Simulation summary

HSEsol run on CaV2O6 (C2/m) finished: calculated minimum direct energy gap = 4.70 eV
PBE0 run on SrMn2As2 (P-3m1) finished: calculated minimum direct energy gap = 2.48 eV
LDA run on KOH (P21/c) finished: calculated minimum direct energy gap = 4.13 eV
r2SCAN0 run on Sr-åkermanite (Sr2MgSi2O7) (P-421m) finished: calculated minimum direct energy gap = 7.79 eV